First-principles data

HfSn3O8 (Cmmm) was studied in r2SCAN, where its cell volume per atom equals 12.2 Å^3/atom.
Within r2SCAN, Zr8Ru2N5 (P-3m1) is found to have a cell volume per atom of 14.5 Å^3/atom.
Within r2SCAN, rhombohedral Pt₂Hf₈N₇ (R3m) is found to have a cell volume per atom of 12.8 Å^3/atom.
Within r2SCAN, hexagonal Co₃BeGe₂ (P-6m2) (spin polarisation off) is found to have a cell volume per atom of 12.6 Å^3/atom.
tetragonal Ba₄AsTe₂Br (I4/mmm) was studied in r²SCANh, where its cell volume per atom equals 41.7 Å^3/atom.
monoclinic GeAs (C2/c) was studied in r2SCAN, where its cell volume per atom equals 26.2 Å^3/atom.
monoclinic Ca₃ZnFe₁₂Ti₁₆O₄₈ (Cm) was studied in r²SCAN+U, where its cell volume per atom equals 10.5 Å^3/atom.
Within r2SCAN, monoclinic CsSmP₂S₆ (P2₁) is found to have a cell volume per atom of 27.0 Å^3/atom.
trigonal Hf₃Zr₇TlC₉Sb (P3m1) was studied in r2SCAN, where its cell volume per atom equals 14.7 Å^3/atom.
Within r2SCAN, tetragonal PrCo₂Ge₂ (I4/mmm) is found to have a cell volume per atom of 16.9 Å^3/atom.
Within r²SCAN+U, monoclinic Sr₄U₂O₉ (P2₁/c) is found to have a cell volume per atom of 16.0 Å^3/atom.
Within r2SCAN, SrFe7Sc15InS32 (Cm) is found to have a cell volume per atom of 21.3 Å^3/atom.